Computed values

glassy Si2N2O, reaction Si-N + H2S → Si-SH + H-N of one molecule with one Si-N bond, one representative bond, length 1.73 Å, reacting Si center with 1 O and 3 N neighbors, departing N with 3 Si at 108° and 111° relative to the bond by r²SCAN+rVV10 (remark: this method missed its lab check on reaction energies; a learned potential made the glass; the attacked bond doesn't fully break) -> free energy of reaction (each gas at 1 bar, 25 °C) 4.14 eV, free energy of reaction (each gas at 1 bar, 400 °C) 4.81 eV, free energy of reaction (each gas at 1 bar, 900 °C) 5.66 eV
ZnF2(110) facet, reaction Zn* + 2 F* + H2O(g) → Zn vacancy + ZnF(OH)(g) + HF(g) at a top Zn atom (originally bonded to 5 F), 1.65 nm² supercell by r²SCAN+rVV10 (remark: this method missed its lab check on which materials etch) -> overall reaction energy per atom removed 4.31 eV
Ge(100)-p(2×2) (clean, buckled dimers), C atom (bonded to 2 H and 2 C; one of 2 alike) of intact adsorbed Ru(EtCp)2, adsorbate coverage of 0.78 per nm² by r²SCAN+rVV10 (remark: partly dissociated, with a bond stretched by over 18%) -> bond length C-H 1.10 Å, shortest bond length C-C 1.49 Å, longest bond length C-C 1.52 Å, height above the adsorbate-free surface's top heavy atom 2.6 Å
Ag at the Σ13(431)[-111] symmetric tilt GB in bcc Mo, segregant areal density 0.99 nm^-2 by DFT-r2SCAN (remark: this method missed its lab check) -> segregation energy from its most stable site in bulk Mo (negative if bound) (most stable site) -0.73 eV